{"compound": "amorphous In-Ga oxide (In:Ga = 1:5)", "system": "In atom (bonded to 6 O; 3.63 Å from the defect) at an O vacancy holding one H (charge +1; as H on metal; the missing O was bonded to 1 In and 2 Ga; nearest metals Ga at 1.7 Å, Ga at 1.8 Å, In at 2.6 Å, Ga at 3.3 Å and In at 3.7 Å)", "method": "r²SCAN", "remark": "such values missed their lab check, which had only other elements; a learned potential made the glass; the sign means little, as η is near 1", "¹¹⁵In NQCC (C_Q) [MHz]": -186, "quadrupole asymmetry parameter η": 0.94}
{"compound": "reactant complex of the gas-phase oxidative addition MoHCp(CO)2 + HI → MoH2CpI(CO)2", "system": "multiplicity: singlet", "method": "ωB97X-D3(BJ)", "entropy with respect to the infinitely separated reactants (298 K, 1 bar) [J/(mol K)]": -140.3, "Hirshfeld charge of the first reactant fragment [e]": -0.19}